{"compound": "TaPt₃", "space_group": "No. 123", "method": "PET-MAD-S 1.6 (machine-learned potential)", "remark": "without LO-TO splitting", "highest zone-center phonon [cm⁻¹]": 204}
{"compound": "ZrAgCu4", "space_group": "F-43m", "method": "DFT-r2SCAN", "remark": "without LO-TO splitting", "highest zone-center phonon [cm⁻¹]": 323}